Calculated properties

- Mo₁₉FeSi₄₀ (C222, orthorhombic): DFT-r2SCAN E_f -0.41 eV per atom
- rhombohedral BaCN₂, spin-unpolarized: DFT-r2SCAN E_f -0.89 eV per atom [lab value: BaCN2 (phase not stated): formation enthalpy = -63.6 kcal/mol (298 K)]
- Rh₂BiSb (Pmn2₁, orthorhombic): r2SCAN+rVV10 E_f -0.36 eV per atom
- Ti5Hg3B4CN (P3m1): DFT-r2SCAN E_f -0.93 eV per atom
- Ba₂ZnNiO₅ (Pmc2₁, orthorhombic): r2SCAN+U E_f -2.01 eV per atom
- FeCoAl₂ (I4/mmm, tetragonal): DFT-r2SCAN E_f -0.37 eV per atom
- PaIrSn (F-43m, cubic): DFT-r2SCAN E_f -0.76 eV per atom
- Rb₃BO₃ (P2₁/c, monoclinic): DFT-r2SCAN E_f -2.04 eV per atom
- ordered Ba₀.₅Sr₀.₅Bi₃ (Fm-3m, cubic): r2SCAN+rVV10 E_f -0.53 eV per atom
- HfZr₂C₃ (Immm, orthorhombic): DFT-r2SCAN E_f -1.03 eV per atom
- Ti₂FeCo₃Si₂ (Pn-3m, cubic): DFT-r2SCAN E_f -0.62 eV per atom
- As₂Te₃ (P-3c1, trigonal): r2SCAN+rVV10 E_f 0.02 eV per atom [lab value: As2Te3 (C2/m): formation enthalpy = -9 kcal/mol, or -0.0781 eV/atom (298 K)]